{"formula": "NbVPt2", "sg": "Cmmm", "xc": "DFT-r2SCAN", "mean Bader basin volume (Nb) [Å³]": 12.9, "mean Bader basin volume (V) [Å³]": 10.4, "mean Bader basin volume (Pt) [Å³]": 19.1}